Q: What does BEEF-vdW give for InAl3As3Sb (P3m1, No. 156)?
A: The volume per atom is 27 A^3/atom.

Task: estimate the PBEsol result for Mn4AlIn3 (I4/mmm, No. 139).
Answer: volume per atom 15 A^3/atom